Computed values

When a neutral missing Ti atom (V_Ti) (next to 4 C and 2 N) in Ti2Hf3C2N3 (Imm2) (50-atom cell) is calculated with BEEF-vdW, the near-Fermi-level density of states (DOS, window half-width ≈ 0.4 eV) is 0.264 states/eV per atom.